SnPbSSe (R3m, no. 160), P = 2 GPa | DFT-PBEsol | frequency of the lowest Γ-point optical mode (negative values denote imaginary frequencies): 46.20 cm^-1
HfFe4Si3 (P4/mmm, no. 123), biaxial ε∥ = -1%, (001) plane | DFT-PBEsol | frequency of the lowest Γ-point optical mode (negative values denote imaginary frequencies): 179.5 cm^-1
Mg2Cs2Si2O7 (P-31m, no. 162) | DFT-PBEsol | frequency of the lowest Γ-point optical mode (negative values denote imaginary frequencies): 53.23 cm^-1 | mean clamped-ion dielectric constant: 3.459 | average lattice thermal conductivity at 300 K: 3.474 W/mK | phonon thermal conductivity κph in the plane normal to c at 300 K: 2.618 W/mK | lattice contribution to the c-axis thermal conductivity at 300 K: 5.186 W/mK | average lattice thermal conductivity of the isotopically pure crystal at 300 K: 3.497 W/mK
pyrite-type SnO2 | DFT-r2SCAN | frequency of the lowest Γ-point optical mode (negative values denote imaginary frequencies): 109.9 cm^-1
AgFrF5 (C2/m, no. 12), biaxial ε∥ = +1%, (010) plane | DFT-PBEsol | frequency of the lowest Γ-point optical mode (negative values denote imaginary frequencies): 32.92 cm^-1
Cu2IrMn (I4/mmm, no. 139) | DFT-PBEsol | frequency of the lowest Γ-point optical mode (negative values denote imaginary frequencies): 156.2 cm^-1
Nb4Ta2C3 (P3m1, no. 156) | SevenNet-0 (machine-learned potential) | frequency of the lowest Γ-point optical mode (negative values denote imaginary frequencies): 41.65 cm^-1
BiGaO4 (Cmmm, no. 65), +6.75% shear, axes [100] and [001] | MACE-MPA-0 (machine-learned potential) | frequency of the lowest Γ-point optical mode (negative values denote imaginary frequencies): 105.7 cm^-1